Computed values

Q: What does HSE06@PBE give for Ga₄AlAs₅(010) surface (space group Cm) (6.0 Å thick)?
A: The ionization energy is 5.45 eV.

Task: estimate the rev-vdW-DF2 result for a 2D sheet of Hf₃ZrSe₈.
Answer: ionization energy 5.79 eV

Q: What does DFT-PBE give for Zn₅S₄Se(11-20) surface (space group R3m) (7.8 Å thick)?
A: The ionization energy is 5.99 eV.

Task: estimate the vdW-DF result for a 2D sheet of romarchite (tin(II) oxide) (N = 2 layers).
Answer: ionization energy 4.58 eV
Experimentally, SnO (P4/nmm) has an ionisation energy of 4.65 eV (film, p-type, measured in air, photoelectron spectroscopy in air).

Task: estimate the DFT-PBEsol result for antifluorite dipotassium telluride(111) surface (19.0 Å thick).
Answer: ionization energy 3.54 eV

Task: estimate the DFT-HSE06 result for a sheet of HfPt3S3Se5 (remark: doubtful).
Answer: ionization energy 5.83 eV

Q: What does WC give for Li₄PH(001) surface (space group I4₁/a) (12.1 Å thick)?
A: The ionization energy is 3.37 eV.

Task: estimate the DFT-PBEsol result for a 2D sheet of GeSb₂Se₂Te₂ (space group R3m) (layer number N = 1) (remark: doubtful).
Answer: ionization energy 5.19 eV

Task: estimate the HSE06@PBE result for PbSnTe₂(110) surface (space group P4/mmm) (13.0 Å thick).
Answer: ionization energy 4.41 eV

Task: estimate the DFT-PBE result for the (010) surface of GaAl2Sb3 (space group Cm) (19.6 Å film).
Answer: ionization energy 4.64 eV

Q: What does rSCAN give for yttrium sesquioxide(010) surface (space group Pbcn) (8.7 Å thick)?
A: The ionization energy is 5.62 eV.

Q: What does DFT-r2SCAN give for the (010) surface of SnSi2N4 (space group P21/m) (6.1 Å film)?
A: The ionization energy is 6.06 eV.

Task: estimate the DFT-PBE result for tetragonal lanthanum oxide chloride(100) surface (space group P4/nmm) (10.2 Å thick).
Answer: ionization energy 5.32 eV

Q: What does DFT-PBE give for the (001) surface of SrI2 (space group Pnma) (12.8 Å film)?
A: The ionization energy is 6.78 eV.

Task: estimate the HSE06@PBE result for a 2D sheet of HfSSe (space group Cm) (layer number N = 1).
Answer: ionization energy 6.18 eV

Task: estimate the PBE+D3 result for a sheet of InGaSe2 (space group P3m1) (2 layers) (remark: doubtful).
Answer: ionization energy 5.84 eV